{"formula": "cubic strontium disilicide", "case": "(001)-oriented surface, d_slab = 6.5 Å", "xc": "PBE", "work function [eV]": 3.00}